Calculated properties

LAK on r²SCAN geometries gives an H atom (of a hydroxyl; nearest O at 0.988 and 1.77 Å; its O has In at 2.25 Å (which has 6 O), In at 2.26 Å (5 O), In at 2.39 Å (6 O)) at interstitial H (charge -1; as a hydroxyl; nearest metals In at 2.6 Å, In at 2.8 Å, In at 2.8 Å, In at 2.8 Å and In at 3.2 Å) in indium zinc oxide (amorphous, 2 In per 1 Zn) (remark: such values missed their lab check, which had only other elements; a learned potential made the glass; it may ionize in a larger cell; metals trap two of the electrons, and in HSE06 such forms are almost never as stable as charge +1; includes a lasting rearrangement of the glass) a NQCC C_Q for ²H of 0.221 MHz and an EFG tensor asymmetry of 0.02.
LAK on r²SCAN geometries gives an H atom (of a hydroxyl; nearest O at 0.967 and 2.36 Å; its O has Ga at 2.18 Å (which has 6 O), In at 2.22 Å (5 O), In at 2.45 Å (6 O)) at an O vacancy holding two H (charge +2; as one H on metal and a hydroxyl; the missing O was bonded to 2 In and 1 Ga; nearest metals Ga at 1.9 Å, In at 2.2 Å, In at 2.2 Å, In at 3.4 Å and In at 3.7 Å) in indium gallium oxide (amorphous, 2 In per 1 Ga) (remark: such values missed their lab check, which had only other elements; a learned potential made the glass) a NQCC C_Q for ²H of 0.303 MHz and an EFG tensor asymmetry of 0.01.
LAK on r²SCAN geometries predicts that an H atom (neighbours Zn at 1.79 Å (which has 3 O), In at 1.90 Å (5 O); nearest O at 2.48 and 2.63 Å) at an O vacancy holding one H (charge -1; as H on metal; the missing O was bonded to 1 In, 1 Ga and 1 Zn; nearest metals Ga at 1.5 Å, In at 1.8 Å, Zn at 2.3 Å, In at 3.4 Å and Ga at 3.6 Å) in amorphous oxide with a metal composition of In:Ga:Zn = 1:4:1 (remark: such values missed their lab check, which had only other elements; a learned potential made the glass; metals trap two of the electrons, and in HSE06 such forms are almost never as stable as charge +1) has a NQCC C_Q for ²H of 0.038 MHz and an EFG tensor asymmetry of 0.83.
HSE06 on r²SCAN geometries predicts that an H atom (neighbours Ga at 1.56 Å (which has 3 O); nearest O at 2.60 and 2.62 Å) at an O vacancy holding one H (charge -1; as H on metal; the missing O was bonded to 3 Ga; nearest metals Ga at 1.2 Å, Ga at 1.8 Å, Ga at 2.8 Å, Ga at 2.9 Å and Zn at 3.5 Å) in gallium zinc oxide (amorphous, 2 Ga per 1 Zn) (remark: such values missed their lab check, which had only other elements; a learned potential made the glass; metals trap two of the electrons) has a NQCC C_Q for ²H of 0.079 MHz and an EFG tensor asymmetry of 0.02.
HSE06 on r²SCAN geometries predicts that an H atom (neighbours Zn at 1.71 Å (which has 4 O), Ga at 1.74 Å (4 O); nearest O at 2.37 and 2.50 Å) at interstitial H (charge -1; as H on metal; nearest metals Zn at 1.7 Å, Ga at 1.7 Å, Zn at 2.5 Å, Ga at 2.9 Å and Ga at 3.1 Å) in gallium zinc oxide (amorphous, 5 Ga per 1 Zn) (remark: such values missed their lab check, which had only other elements; a learned potential made the glass; usually not the lowest form at this charge; the sign means little, as η is near 1) has a NQCC C_Q for ²H of 0.045 MHz and an EFG tensor asymmetry of 0.91.
LAK on r²SCAN geometries gives an H atom (neighbours In at 1.85 Å (which has 5 O), In at 1.97 Å (5 O); nearest O at 2.46 and 2.50 Å) at an O vacancy with one H 3.7 Å away (charge -1; as H on metal; the missing O was bonded to 4 In; the metals nearest to the vacant site are Ga at 1.7 Å, In at 1.7 Å, In at 1.8 Å, In at 3.2 Å and Zn at 3.6 Å) in amorphous oxide with a metal composition of In:Ga:Zn = 4:1:1 (remark: such values missed their lab check, which had only other elements; a learned potential made the glass; it may ionize in a larger cell; metals trap two of the electrons, and in HSE06 such forms are almost never as stable as charge +1) a NQCC C_Q for ²H of 0.063 MHz and an EFG tensor asymmetry of 0.05.
HSE06 on r²SCAN geometries gives an H atom (neighbours Zn at 1.68 Å (which has 3 O), Zn at 1.82 Å (3 O), In at 2.25 Å (5 O); nearest O at 2.55 and 2.75 Å) at an O vacancy holding one H (charge +1; as H on metal; the missing O was bonded to 2 In and 2 Zn; nearest metals Zn at 1.9 Å, Zn at 1.9 Å, In at 2.1 Å, In at 2.5 Å and Zn at 3.7 Å) in amorphous oxide with a metal composition of In:Ga:Zn = 3:1:1 (remark: such values missed their lab check, which had only other elements; a learned potential made the glass) a NQCC C_Q for ²H of 0.051 MHz and an EFG tensor asymmetry of 0.70.
HSE06 on r²SCAN geometries predicts that an H atom (neighbours Zn at 1.64 Å (which has 3 O), In at 1.93 Å (5 O), Zn at 2.19 Å (4 O); nearest O at 2.57 and 2.62 Å) at interstitial H (charge -1; as H on metal; nearest metals Zn at 1.6 Å, In at 1.9 Å, Zn at 2.2 Å, In at 3.2 Å and In at 3.2 Å) in indium zinc oxide (amorphous, 1 In per 1 Zn) (remark: such values missed their lab check, which had only other elements; a learned potential made the glass; usually not the lowest form at this charge) has a NQCC C_Q for ²H of 0.053 MHz and an EFG tensor asymmetry of 0.82.
r²SCAN gives an H atom (neighbours In at 1.73 Å (which has 4 O); nearest O at 2.33 and 2.72 Å) at an O vacancy with one H 2.5 Å away (charge -1; as H on metal; the missing O was bonded to 3 In; the metals nearest to the vacant site are In at 1.6 Å, In at 1.9 Å, In at 2.2 Å, Ga at 3.2 Å and In at 3.5 Å) in indium gallium oxide (amorphous, 1 In per 1 Ga) (remark: such values missed their lab check, which had only other elements; a learned potential made the glass; metals trap two of the electrons, and in HSE06 such forms are almost never as stable as charge +1) a NQCC C_Q for ²H of 0.057 MHz and an EFG tensor asymmetry of 0.18.
r²SCAN predicts that an H atom (of a hydroxyl; nearest O at 0.968 and 2.25 Å; its O has Zn at 1.96 Å (which has 5 O), Zn at 2.02 Å (4 O), Zn at 2.03 Å (4 O)) at interstitial H (charge +1; as a hydroxyl; nearest metals Zn at 2.5 Å, Zn at 2.6 Å, Zn at 2.6 Å, Zn at 2.7 Å and Zn at 2.9 Å) in indium zinc oxide (amorphous, 1 In per 2 Zn) (remark: such values missed their lab check, which had only other elements; a learned potential made the glass) has a NQCC C_Q for ²H of 0.289 MHz and an EFG tensor asymmetry of 0.02.
r²SCAN gives an H atom (neighbours Ga at 1.64 Å (which has 3 O), Zn at 1.83 Å (3 O); nearest O at 2.80 and 2.80 Å) at an O vacancy holding one H (charge +1; as H on metal; the missing O was bonded to 1 In, 1 Ga and 2 Zn; nearest metals Ga at 1.8 Å, Zn at 2.0 Å, In at 2.5 Å, Zn at 2.6 Å and Ga at 3.2 Å) in amorphous oxide with a metal composition of In:Ga:Zn = 1:1:4 (remark: such values missed their lab check, which had only other elements; a learned potential made the glass) a NQCC C_Q for ²H of 0.060 MHz and an EFG tensor asymmetry of 0.42.